formula  symmetry  theory  remark  maximum local moment m_max [Bohr magnetons]  net magnetization [T]  energetic preference for ferromagnetism over the lowest-lying alternative ordering [meV per magnetic atom]
Hg₃Cd₈TcTe₈Se₄  Cm, #8  r2SCAN+rVV10  the magnetic order is undecided  3.30  0.00  -13